DFT results

Compound & Case & Theory & Remark & Zero-point energy change on adsorption (ΔZPE) [eV] & Adsorbate net charge from Bader charge analysis [e] & Work-function difference between the surface with and without the adsorbate, one adsorbate per 1.59 nm² [eV] & Harmonic ν$_{max}$ of the adsorbate [cm-1] \\
\hline
Ru(Me-amd)2(CO)2 adsorbed on Ru(10-11) & Me-amd: N,N'-dimethylacetamidinate & rev-vdW-DF2 & some starts fell apart, so it may be short-lived & -0.02 & -1.13 & -1.05 & 3090 \\